1. trigonal yttrium scandium aluminum nitride (YScAlN3) in P3m1, uniaxial strain ∥ [1-100]: +0.8%: PET-OMAD-S (machine-learned potential) energy relative to the unstrained cell 0.615 meV/atom, uniaxial stress, positive in tension 2.149 GPa